DFT-r2SCAN run on amorphous InGaZnO4 of low density (5.24 g/cm³), In atom (bonded to 6 O; 3.08 Å from the defect) at interstitial H (charge +1; as a hydroxyl; nearest metals Ga at 2.4 Å, Zn at 2.4 Å, In at 3.1 Å, Ga at 3.3 Å and Ga at 3.3 Å) (remark: not checked against measurements; a learned potential made the glass; without the cell's charged background, about 0.2 eV higher per unit of positive charge; with the core hole its sign may differ) finished: initial-state In 1s core-level shift (CLS) from the mean In binding energy in the defect-free film = -0.09 eV, change in the atom's initial-state In 1s binding energy on introducing the defect = 0.07 eV